First-principles data

bare Cu(100), ordered monolayer of the alkyne C20H38 (R-C≡CH → RCC* + ½ H2, R = octadecyl), 3.94 molecules per nm², 1 per cell by rev-vdW-DF2 (remark: this kind of calculation missed its lab check; such tilts were far too large) -> θ_tilt of the chains (vs surface normal) 47 degrees
bare W(110), ordered monolayer of the carboxylic acid C7H6O2 (R-COOH → RCOO* + ½ H2, R = phenyl), 3.54 molecules per nm², 1 per cell by rev-vdW-DF2 (remark: this kind of calculation missed its lab check; such tilts were far too large; a carboxylate has bent over, and binds through its carbon too) -> θ_tilt of the chains (vs surface normal) 33 degrees